K2Na3AuO4 (C2/m), neutral K vacancy, 30-atom cell
functional: r²SCAN+D3(BJ)-ATM
net magnetic moment of the simulation cell (spin only): 1 Bohr magnetons
largest single-site spin moment (m_max): 0.114 Bohr magnetons

cubic Ba2PoMnO6 (Fm-3m, #225), V_Po^{0}, 40-atom cell
functional: GGA-PBEsol
remark: not the ground state; doubtful
net magnetic moment of the simulation cell (spin only): 8 Bohr magnetons